Relaxed structures from a DFT study of Ti at the coincidence interface of Cu(111) with Ta-terminated rock-salt TaN(111)

They can include metastable forms and reference structures, such as a clean host or a free molecule. Learned potentials proposed many of the starting structures, and made any amorphous part.

A slab (Cu90N27Ta36Ti), relaxed in r2SCAN with the first 31 atoms held:
154
Lattice="8.849 2.1896 0 -6.3207 6.5687 0 0 0 35.55" pbc="T T F"
N 3.069 7.155 13.028
N 7.215 2.768 13.059
N 2.068 4.055 13.083
N 5.17 4.877 13.058
N -0.067 6.263 13.091
N 1.239 1.227 13.166
N 4.241 1.917 13.184
N -0.879 3.367 13.219
N -2.952 5.534 13.167
Ta 1.726 5.855 14.301
Ta -3.363 7.284 14.332
Ta 0.859 2.966 14.448
Ta 3.802 3.659 14.387
Ta -1.238 5.134 14.439
Ta 4.595 6.515 14.43
Ta -0.328 8.025 14.405
Ta 2.549 8.716 14.428
Ta 6.714 4.328 14.551
Cu 2.815 2.217 16.544
Cu 1.881 4.418 16.527
Cu 0.386 6.465 16.525
Cu 2.893 6.743 16.546
Cu 5.226 2.514 16.648
Cu 4.375 4.782 16.629
Cu -4.516 6.466 16.57
Cu -1.986 6.762 16.557
Cu 0.352 1.827 16.685
Cu 7.64 2.165 16.657
Cu -0.539 4.129 16.67
Cu -2.955 4.54 16.66
Cu -2.065 2.259 17.023
Ta -1.973 2.307 6.517
Ta 0.162 0.093 6.565
Ta 3.095 0.855 6.596
Ta 5.983 1.532 6.603
Ta 0.988 3.022 6.597
Ta 3.885 3.72 6.604
Ta -4.1 4.518 6.566
Ta -1.144 5.233 6.598
Ta 1.824 5.957 6.772
N -0.331 1.806 7.837
N 5.632 3.294 7.777
N -2.41 3.967 7.845
N 0.337 4.53 7.947
N 3.698 5.439 7.871
N -4.489 6.205 7.86
N 1.378 7.847 7.86
N 2.626 2.466 7.966
N -1.63 6.893 7.967
Ta 2.207 4.315 8.974
Ta 0.202 6.406 8.977
Ta 3.048 7.135 9.137
Ta 1.234 1.208 9.244
Ta 4.442 2.147 9.248
Ta 7.236 2.854 9.248
Ta 5.263 4.907 9.248
Ta -0.885 3.35 9.287
Ta -2.942 5.561 9.257
N 3.082 0.851 10.247
N 1.027 3.057 10.322
N -1.098 5.265 10.32
N 3.733 3.795 10.462
N 1.742 5.875 10.495
N -0.267 7.944 10.476
N 4.604 6.541 10.61
N 2.518 8.708 10.619
N 6.735 4.346 10.801
Ta 5.39 3.071 11.745
Ta -4.461 6.226 11.73
Ta -0.267 1.833 11.766
Ta 2.562 2.367 11.755
Ta -2.374 4.015 11.764
Ta 0.362 4.545 11.762
Ta -1.74 6.814 11.755
Ta 3.384 5.316 11.921
Ta 1.242 7.537 11.934
Cu 1.714 5.87 18.65
Cu 1.738 1.465 18.731
Cu 4.21 1.502 18.719
Cu 3.028 3.702 18.652
Cu -0.817 5.829 18.661
Cu -3.319 5.907 18.73
Cu 4.265 5.97 18.726
Cu 0.354 8.025 18.735
Cu 2.941 8.097 18.662
Cu 0.533 3.615 18.751
Cu -0.814 1.448 18.876
Cu -2.037 3.723 18.883
Cu 5.468 3.706 18.864
Cu 1.717 7.328 20.75
Cu 0.469 0.752 20.829
Cu 2.98 0.761 20.82
Cu 1.739 2.943 20.804
Cu 4.222 2.94 20.829
Cu 0.45 5.14 20.76
Cu 2.976 5.138 20.75
Cu -4.61 5.157 20.793
Cu -2.079 5.166 20.84
Cu -0.832 7.313 20.797
Cu 6.759 2.924 20.852
Cu -0.793 2.951 20.863
Cu 5.495 5.155 20.856
Cu 0.456 6.595 22.836
Cu 2.977 6.586 22.843
Cu -2.082 2.201 22.888
Cu 0.454 2.211 22.892
Cu 2.97 2.207 22.894
Cu 5.494 2.203 22.888
Cu 8.038 2.202 22.877
Cu -3.347 4.409 22.889
Cu -0.814 4.411 22.883
Cu 1.708 4.404 22.851
Cu 4.228 4.401 22.879
Cu -4.612 6.59 22.877
Cu -2.082 6.597 22.895
Cu -0.819 1.474 24.944
Cu -2.086 3.663 24.945
Cu 0.438 3.675 24.945
Cu 2.965 3.672 24.939
Cu 5.493 3.664 24.944
Cu -0.807 5.867 24.937
Cu 1.714 5.861 24.919
Cu 4.24 5.864 24.943
Cu 0.445 8.049 24.932
Cu 2.972 8.043 24.935
Cu 1.704 1.481 24.952
Cu 4.234 1.474 24.963
Cu -3.355 5.866 24.951
Cu 0.449 0.725 26.999
Cu 2.943 0.769 27.028
Cu -0.785 2.919 27.014
Cu 4.218 2.928 27.005
Cu 1.7 2.952 27.003
Cu 6.772 2.951 26.995
Cu -4.648 5.101 27.018
Cu 0.477 5.139 27.011
Cu 2.982 5.122 26.995
Cu 5.49 5.092 27.015
Cu 1.687 7.317 26.99
Cu -0.824 7.356 27.017
Ti -2.085 5.126 27.13
Cu -2.088 2.214 29.046
Cu 0.453 2.191 29.046
Cu 5.5 2.226 29.047
Cu 8.024 2.204 29.038
Cu 0.434 6.579 29.046
Cu 2.949 6.578 29.044
Cu 2.966 2.218 29.06
Cu 1.717 4.389 29.053
Cu 4.221 4.389 29.054
Cu -4.61 6.577 29.053
Cu -3.368 4.387 29.178
Cu -0.806 4.383 29.177
Cu -2.084 6.604 29.179

A slab (Cu90N27Ta36Ti, net moment 0.9 μB), relaxed in r2SCAN with the first 31 atoms held:
154
Lattice="8.849 2.1896 0 -6.3207 6.5687 0 0 0 35.55" pbc="T T F"
N 3.069 7.155 13.028
N 7.215 2.768 13.059
N 2.068 4.055 13.083
N 5.17 4.877 13.058
N -0.067 6.263 13.091
N 1.239 1.227 13.166
N 4.241 1.917 13.184
N -0.879 3.367 13.219
N -2.952 5.534 13.167
Ta 1.726 5.855 14.301
Ta -3.363 7.284 14.332
Ta 0.859 2.966 14.448
Ta 3.802 3.659 14.387
Ta -1.238 5.134 14.439
Ta 4.595 6.515 14.43
Ta -0.328 8.025 14.405
Ta 2.549 8.716 14.428
Ta 6.714 4.328 14.551
Cu 2.815 2.217 16.544
Cu 1.881 4.418 16.527
Cu 0.386 6.465 16.525
Cu 2.893 6.743 16.546
Cu 5.226 2.514 16.648
Cu 4.375 4.782 16.629
Cu -4.516 6.466 16.57
Cu -1.986 6.762 16.557
Cu 0.352 1.827 16.685
Cu 7.64 2.165 16.657
Cu -0.539 4.129 16.67
Cu -2.955 4.54 16.66
Cu -2.065 2.259 17.023
Ta -1.972 2.308 6.518
Ta 0.163 0.093 6.565
Ta 3.097 0.855 6.597
Ta 5.984 1.532 6.603
Ta 0.989 3.022 6.597
Ta 3.885 3.72 6.605
Ta -4.099 4.518 6.566
Ta -1.143 5.233 6.598
Ta 1.825 5.957 6.772
N -0.33 1.806 7.838
N 5.633 3.294 7.777
N -2.41 3.968 7.846
N 0.338 4.53 7.947
N 3.698 5.439 7.871
N -4.488 6.206 7.86
N 1.379 7.847 7.86
N 2.627 2.466 7.966
N -1.63 6.893 7.967
Ta 2.207 4.315 8.974
Ta 0.203 6.406 8.977
Ta 3.049 7.135 9.137
Ta 1.235 1.208 9.245
Ta 4.443 2.147 9.247
Ta 7.237 2.854 9.248
Ta 5.263 4.906 9.248
Ta -0.885 3.35 9.287
Ta -2.941 5.56 9.257
N 3.083 0.851 10.247
N 1.027 3.057 10.322
N -1.097 5.265 10.32
N 3.734 3.795 10.463
N 1.742 5.876 10.495
N -0.267 7.945 10.476
N 4.604 6.541 10.61
N 2.518 8.708 10.62
N 6.735 4.345 10.801
Ta 5.391 3.071 11.746
Ta -4.461 6.226 11.73
Ta -0.267 1.834 11.767
Ta 2.562 2.366 11.755
Ta -2.373 4.015 11.763
Ta 0.363 4.545 11.762
Ta -1.74 6.815 11.755
Ta 3.385 5.316 11.922
Ta 1.241 7.537 11.934
Cu 1.717 5.875 18.646
Cu 1.74 1.47 18.729
Cu 4.213 1.508 18.72
Cu 3.03 3.706 18.651
Cu -0.813 5.835 18.663
Cu -3.313 5.913 18.728
Cu 4.268 5.976 18.725
Cu 0.358 8.035 18.74
Cu 2.94 8.1 18.666
Cu 0.534 3.621 18.752
Cu -0.811 1.453 18.879
Cu -2.034 3.729 18.881
Cu 5.469 3.71 18.862
Cu 2.98 5.148 20.748
Cu 0.475 0.76 20.832
Cu 2.985 0.77 20.819
Cu 4.226 2.948 20.829
Cu 1.741 2.952 20.802
Cu 0.454 5.147 20.762
Cu -4.604 5.168 20.788
Cu -2.073 5.174 20.841
Cu -0.828 7.323 20.798
Cu 1.716 7.332 20.752
Cu 6.762 2.941 20.858
Cu -0.79 2.961 20.863
Cu 5.499 5.164 20.854
Cu 1.714 4.415 22.847
Cu 0.453 6.602 22.846
Cu 2.982 6.597 22.834
Cu -2.077 2.221 22.901
Cu 0.46 2.22 22.89
Cu 2.976 2.219 22.892
Cu 5.5 2.218 22.889
Cu 8.041 2.209 22.87
Cu -3.342 4.419 22.887
Cu -0.809 4.421 22.889
Cu 4.233 4.411 22.876
Cu -4.601 6.599 22.883
Cu -2.077 6.609 22.895
Cu -0.813 1.485 24.941
Cu 0.452 3.684 24.939
Cu 2.972 3.684 24.94
Cu 5.5 3.683 24.949
Cu -3.345 5.874 24.948
Cu -0.812 5.877 24.941
Cu 1.716 5.875 24.913
Cu 4.24 5.873 24.933
Cu 0.448 8.058 24.934
Cu 2.978 8.054 24.927
Cu 1.712 1.491 24.952
Cu 4.239 1.495 24.958
Cu -2.079 3.684 24.95
Cu 0.446 0.748 26.996
Cu 2.969 0.759 27.005
Cu 1.705 2.947 27.006
Cu 4.234 2.95 27.012
Cu 6.767 2.941 26.993
Cu -0.818 2.955 27.012
Cu -4.614 5.138 26.995
Cu -2.07 5.136 27.017
Cu 0.443 5.133 27.006
Cu 2.978 5.142 26.987
Cu 5.504 5.142 27.004
Cu -0.814 7.324 27.007
Cu 1.715 7.325 26.986
Cu 8.043 2.233 29.043
Cu 1.753 4.42 29.048
Cu 6.755 4.363 29.049
Cu 0.455 6.64 29.049
Cu 2.952 6.597 29.043
Cu 0.479 2.186 29.05
Cu 2.964 2.236 29.059
Cu 5.49 2.201 29.055
Cu -3.387 4.391 29.054
Cu 4.258 4.407 29.055
Cu -4.603 6.574 29.05
Cu -2.113 6.628 29.055
Ti -0.816 4.407 29.23

A slab (Cu90N27Ta36Ti, net moment 2 μB), relaxed in r2SCAN with the first 31 atoms held:
154
Lattice="8.849 2.1896 0 -6.3207 6.5687 0 0 0 35.55" pbc="T T F"
N 3.069 7.155 13.028
N 7.215 2.768 13.059
N 2.068 4.055 13.083
N 5.17 4.877 13.058
N -0.067 6.263 13.091
N 1.239 1.227 13.166
N 4.241 1.917 13.184
N -0.879 3.367 13.219
N -2.952 5.534 13.167
Ta 1.726 5.855 14.301
Ta -3.363 7.284 14.332
Ta 0.859 2.966 14.448
Ta 3.802 3.659 14.387
Ta -1.238 5.134 14.439
Ta 4.595 6.515 14.43
Ta -0.328 8.025 14.405
Ta 2.549 8.716 14.428
Ta 6.714 4.328 14.551
Cu 2.815 2.217 16.544
Cu 1.881 4.418 16.527
Cu 0.386 6.465 16.525
Cu 2.893 6.743 16.546
Cu 5.226 2.514 16.648
Cu 4.375 4.782 16.629
Cu -4.516 6.466 16.57
Cu -1.986 6.762 16.557
Cu 0.352 1.827 16.685
Cu 7.64 2.165 16.657
Cu -0.539 4.129 16.67
Cu -2.955 4.54 16.66
Cu -2.065 2.259 17.023
Ti -0.549 3.671 4.478
Ta 0.196 0.123 6.473
Ta -1.926 2.346 6.453
Ta -4.066 4.546 6.475
Ta 3.136 0.89 6.58
Ta 6.029 1.577 6.617
Ta 1.005 3.059 6.603
Ta 3.933 3.759 6.62
Ta -1.099 5.246 6.605
Ta 1.85 5.978 6.711
N -0.304 1.805 7.812
N 5.665 3.323 7.761
N -2.404 3.988 7.814
N 3.682 5.553 7.818
N -4.48 6.212 7.807
N 1.494 7.824 7.806
N 2.651 2.467 7.979
N 0.392 4.577 7.995
N -1.625 6.915 7.981
Ta 2.276 4.334 8.989
Ta 0.229 6.469 8.994
Ta 1.241 1.183 9.227
Ta 4.46 2.161 9.241
Ta 7.264 2.827 9.222
Ta 5.241 4.937 9.221
Ta -2.961 5.562 9.232
Ta 3.107 7.192 9.204
Ta -0.879 3.354 9.256
N 3.099 0.86 10.236
N 1.033 3.052 10.297
N -1.101 5.271 10.296
N 3.746 3.797 10.49
N 1.748 5.879 10.508
N -0.265 7.953 10.502
N 4.631 6.524 10.663
N 2.502 8.735 10.672
N 6.733 4.344 10.763
Ta 0.36 4.542 11.745
Ta -4.461 6.226 11.723
Ta -0.264 1.852 11.771
Ta 2.549 2.362 11.751
Ta 5.399 3.075 11.751
Ta -2.354 4.016 11.767
Ta -1.744 6.803 11.752
Ta 3.376 5.32 11.934
Ta 1.244 7.529 11.944
Cu 1.718 5.877 18.648
Cu 1.741 1.471 18.729
Cu 4.214 1.508 18.72
Cu 3.032 3.707 18.651
Cu -0.813 5.837 18.661
Cu -3.314 5.914 18.73
Cu 4.269 5.977 18.725
Cu 0.359 8.036 18.739
Cu 2.941 8.102 18.665
Cu 0.536 3.623 18.751
Cu -0.808 1.454 18.88
Cu -2.033 3.73 18.881
Cu 5.471 3.711 18.862
Cu 2.98 5.149 20.747
Cu 0.479 0.76 20.835
Cu 2.985 0.77 20.819
Cu 4.227 2.949 20.826
Cu 1.742 2.953 20.8
Cu 0.454 5.15 20.76
Cu -4.607 5.167 20.791
Cu -2.073 5.175 20.84
Cu -0.826 7.324 20.797
Cu 1.716 7.337 20.756
Cu 6.765 2.943 20.858
Cu -0.788 2.962 20.862
Cu 5.5 5.165 20.853
Cu 1.711 4.419 22.845
Cu 0.453 6.608 22.847
Cu 2.979 6.601 22.84
Cu -2.075 2.229 22.899
Cu 0.461 2.225 22.891
Cu 2.977 2.222 22.887
Cu 5.502 2.223 22.883
Cu 8.045 2.218 22.876
Cu -3.341 4.421 22.888
Cu -0.808 4.426 22.889
Cu 4.232 4.415 22.871
Cu -4.597 6.599 22.889
Cu -2.075 6.611 22.892
Cu -0.812 1.5 24.945
Cu 1.716 1.493 24.948
Cu 4.242 1.498 24.946
Cu 0.449 3.689 24.944
Cu 2.968 3.687 24.928
Cu 5.5 3.691 24.938
Cu -0.81 5.878 24.947
Cu 1.707 5.874 24.914
Cu 4.237 5.875 24.93
Cu 0.448 8.067 24.931
Cu 2.98 8.058 24.933
Cu -2.075 3.691 24.957
Cu -3.334 5.871 24.951
Cu 0.443 0.757 26.99
Cu 2.976 0.756 26.994
Cu -0.816 2.973 27.031
Cu 1.701 2.953 26.995
Cu 4.234 2.953 26.985
Cu 6.767 2.954 26.982
Cu -4.608 5.141 26.989
Cu -2.057 5.13 27.039
Cu 0.429 5.13 27.023
Cu 2.968 5.143 26.975
Cu 5.507 5.147 26.995
Cu -0.816 7.324 26.996
Cu 1.711 7.325 26.98
Cu -2.098 2.199 29.003
Cu 0.458 2.197 29.008
Cu 2.969 2.225 29.038
Cu 5.497 2.216 29.033
Cu 8.033 2.226 29.033
Cu -3.372 4.409 29.009
Cu 1.731 4.408 29.001
Cu 4.241 4.41 29.032
Cu -4.608 6.59 29.04
Cu -2.094 6.623 29.012
Cu 0.457 6.62 29.004
Cu 2.963 6.598 29.031
